Simulation summary

crystal & functional & total magnetic moment per atom [μB per atom] & measured \\
\hline
gamma′-GaNi$_3$ & AM05 & 0.18 & GaNi3 (Pm-3m): saturation moment per atom 0.029 μB (doped with 0.1 at.% Fe; printed per Fe atom, magnetization) \\